Calculated properties

Compound & Symmetry & System & Theory & Remark & Result \\
\hline
La2HfN & Immm & - & hybrid DFT (HSE06) & - & calculated energy gap 0.0 eV \\
YPd2In & P63/mmc, hexagonal & under 9 GPa & hybrid DFT (HSE06) & - & calculated energy gap 0.0 eV \\
La2Pd3Ge & R-3m, rhombohedral & - & hybrid DFT (HSE06) & - & E_f -0.9 eV per atom \\
Re2CoSn3 & Cmmm, orthorhombic & - & hybrid DFT (HSE06) & - & E_f 0.3 eV per atom \\
HfAuGa & F-43m, cubic & - & MS2 & - & atomic volume 20 A^3/atom \\
ordered NiSn1.25Ge0.75 & P-43m, cubic & [001] axis strained by +2.4%, remaining dimensions unchanged & PET-OMat-S (machine-learned potential) & without LO-TO splitting & ω_max(Γ) 194 cm-1 \\
ScNiAs & F-43m & -1.5% biaxial strain in the (001) plane, other dimensions held & AM05 & - & strain-induced change in total energy 7.394 meV per atom; avg. in-plane stress (+ = tension) -5.093 GPa \\
ZrNiSi & I4/mmm, tetragonal & - & DFT-LDA & doubtful: it includes the strain energy of another functional's geometry & E_f -0.9 eV per atom \\
Ag2InGaTe4 & I-4, tetragonal & under 8 GPa & DFT (PBEsol) & - & atomic volume 28 A^3/atom \\
Zn2InAl2 & I4/mmm & - & PET-MAD-S 1.6 (machine-learned potential) & - & E_f 0.1 eV per atom \\
Cu2HgCl3I & P1, triclinic & - & hybrid DFT (HSE06) & - & atomic volume 28 A^3/atom \\
ordered Mg0.8Zn0.2Se & R3m, rhombohedral & uniaxially strained by +1.5% along [1-100] & SevenNet-l3i5 (machine-learned potential) & - & atomic volume 27 A^3/atom \\